SnGeSe2 (space group Pmc21) by DFT (PBEsol) (remark: doubtful: it includes the strain energy of another functional's geometry) -> energy relative to the P21/c ordering -0.182 meV per atom
CaMgO4 (space group P21/c), 67% unlike-species pairs, P-1 ordering by r2SCAN meta-GGA -> energy relative to the P21/c ordering -0.010 meV per atom